Task: estimate the r2SCAN + transition-state theory with a kT/h prefactor result for a Si dangling bond (backed by three Si, a centre of the Pb family) near the interface of SiO₂ on a Si(001) substrate (0.9 Å into the Si from interface 1, total charge 0, reaction: Si-H + H2O → Si-OH + H2) (remark: one path at one site in one model; not checked against measurements).
Answer: log10 of the ZPE-corrected reverse rate constant in s⁻¹ at 125 °C -12.5 and log10 of the ZPE-corrected reverse rate constant in s⁻¹ at 400 °C -1.9